DFT results

crystal  space group  system  functional  remark  result
monoclinic Ni3PdPt2  C2  Ga substituting for Ni (site 3 of 3), 1 in 18  EV93  -  near-Fermi-level density of states (DOS, window half-width ≈ 0.4 eV) 1.284 states/eV per atom; spin polarisation of the electronic states near the Fermi level -54.84 %; total spin magnetic moment of the cell 17.7 μ_B; maximum site-projected spin moment 0.852 μ_B
Pd13Te3  Fd-3m  P substituting for Te (site 1 of 2), 1 in 6  r²SCAN-L  -  near-Fermi-level density of states (DOS, window half-width ≈ 0.4 eV) 0.609 states/eV per atom
orthorhombic BPd2  Pnnm  -  r²SCAN  -  near-Fermi-level density of states (DOS, window half-width ≈ 0.4 eV) 0.260 states/eV per atom
triclinic Fe3Ni4Pt  P-1  -  PBEsol  -  near-Fermi-level density of states (DOS, window half-width ≈ 0.4 eV) 0.866 states/eV per atom; spin polarisation of the electronic states near the Fermi level -42.03 %; maximum site-projected spin moment 2.785 μ_B
MgIn8  I4/mmm  Zn substituting for Mg, 1 in 4  PBEsol  doubtful  near-Fermi-level density of states (DOS, window half-width ≈ 0.4 eV) 0.463 states/eV per atom
tetragonal scandium monotelluride  P4/nmm  -  optB88-vdW  -  near-Fermi-level density of states (DOS, window half-width ≈ 0.4 eV) 0.733 states/eV per atom
SrAg5  F-43m  -  r²SCAN  -  near-Fermi-level density of states (DOS, window half-width ≈ 0.4 eV) 0.411 states/eV per atom
trigonal SiTaTi  P31m  As substituting for Si (6-fold site), 1 in 9  HSE06  doubtful: the average over energy may be far from the value at the Fermi level itself, and can even change the other way  near-Fermi-level density of states (DOS, window half-width ≈ 0.4 eV) 0.617 states/eV per atom
HfZr3CN3  P4mm  neutral C vacancy, 32-atom cell  PBEsol  -  near-Fermi-level density of states (DOS, window half-width ≈ 0.4 eV) 0.309 states/eV per atom
B1 hafnium carbide  -  -  r²SCAN+rVV10  -  near-Fermi-level density of states (DOS, window half-width ≈ 0.4 eV) 0.128 states/eV per atom
tetragonal Ba2GaMg4Sn3  P-4m2  neutral vacant Mg site (site 2 of 3), 30-atom cell  SOGGA11  -  near-Fermi-level density of states (DOS, window half-width ≈ 0.4 eV) 0.460 states/eV per atom
Ti3AgCu4  Pmm2  neutral Cu vacancy (next to 4 Ag, 6 Cu and 2 Ti), 32-atom cell  HSE06  -  near-Fermi-level density of states (DOS, window half-width ≈ 0.4 eV) 0.580 states/eV per atom
Ta2NbAg6  R-3m  -  r²SCAN  -  near-Fermi-level density of states (DOS, window half-width ≈ 0.4 eV) 0.347 states/eV per atom; mixing energy relative to NbAg2 and TaAg2 in the P6/mmm structure -0.111 meV per atom
orthorhombic CSc4Se3  Cmmm  -  SG4  -  near-Fermi-level density of states (DOS, window half-width ≈ 0.4 eV) 0.350 states/eV per atom
hexagonal GeLa3RhSnZn3  P-6  -  vdW-DF2  -  near-Fermi-level density of states (DOS, window half-width ≈ 0.4 eV) 0.457 states/eV per atom
D03 Fe3Ge  -  Pt substituting for Fe (next to 8 Fe), 16.7% Pt  PBEsol  -  near-Fermi-level density of states (DOS, window half-width ≈ 0.4 eV) 0.805 states/eV per atom; spin polarisation of the electronic states near the Fermi level -27.80 %; total spin magnetic moment of the cell 11.05 μ_B; maximum site-projected spin moment 2.346 μ_B
hexagonal Pt2Sn2Zn3  P63/mmc  neutral vacant Pt site (11-fold site), 42-atom cell  HSE06  -  near-Fermi-level density of states (DOS, window half-width ≈ 0.4 eV) 0.235 states/eV per atom
tetragonal AlMg3Sr4  P4/mmm  neutral Mg-on-Sr antisite (8-fold site), 32-atom cell  HSE12  -  near-Fermi-level density of states (DOS, window half-width ≈ 0.4 eV) 0.629 states/eV per atom
Ba4Ag3Cu  Pmm2  -  r²SCAN  -  near-Fermi-level density of states (DOS, window half-width ≈ 0.4 eV) 0.735 states/eV per atom
orthorhombic Mo2S8TaV  Pmm2  Cr substituting for Mo (site 2 of 2), 1 in 4  r²SCAN  doubtful: the cells may be in different spin or electronic states, so their differences needn't come from the stated change  near-Fermi-level density of states (DOS, window half-width ≈ 0.4 eV) 0.358 states/eV per atom
rhombohedral Ga2RuSc4Zn  R-3m  -  HSE06  -  near-Fermi-level density of states (DOS, window half-width ≈ 0.4 eV) 0.359 states/eV per atom
tetragonal Al4Ir2NiPt  P4mm  -  HSE06  -  near-Fermi-level density of states (DOS, window half-width ≈ 0.4 eV) 0.186 states/eV per atom
tetragonal Cu3Sn  I4/mmm  Ni substituting for Cu (site 2 of 2), 1 in 24  r²SCAN  -  near-Fermi-level density of states (DOS, window half-width ≈ 0.4 eV) 0.249 states/eV per atom
TiMn2Pt  P4/mmm  -  r²SCAN  -  near-Fermi-level density of states (DOS, window half-width ≈ 0.4 eV) 0.912 states/eV per atom; maximum site-projected spin moment 3.777 μ_B